Computed values

triclinic Hf₂Cl₄I₃Br [P1] by GAM => electron band mass 2.10 m_e
rhombohedral ZnSiSe₃ [R3̄] by optB86b-vdW => electron band mass 0.09 m_e
rhombohedral BaVF₆ [R3̄m] by hybrid DFT (HSE06) (remark: doubtful) => electron band mass 7.51 m_e
orthorhombic CsAgO₂ [Pmmm] by DFT (PBEsol) => electron band mass 0.79 m_e
GaAl2P2Sb [Imm2] by DFT (PBEsol) => electron band mass 0.16 m_e
rhombohedral Ba₂SrY₄O₉ [R3] by DFT (r2SCAN) => electron band mass 0.49 m_e
rhombohedral NiZrF₆ [R3̄] by DFT (r2SCAN) (remark: doubtful) => electron band mass 1.80 m_e
triclinic Lu₃AuO₆ [P1̄] by rev-vdW-DF2 => electron band mass 1.62 m_e
tetragonal MgGa₂Se₄ [P4̄2m] by DFT (r2SCAN) => electron band mass 0.18 m_e
orthorhombic SrCaSn₂O₆ [Imm2] by DFT (r2SCAN) => electron band mass 0.36 m_e
monoclinic Ca₂SiO₄ [P2₁/m] by r2SCAN+D3(BJ)-ATM => electron band mass 0.47 m_e
ScInN2 [Pmn21] by DFT-LDA => electron band mass 0.35 m_e